formula; space group; case; functional; adsorption energy of C by RPBE [eV]; adsorption energy of O by RPBE [eV]; adsorption energy of C less that of O by RPBE [eV]
ReCoB; Pnma; (112) surface; RPBE; 1.35; -0.82; 2.17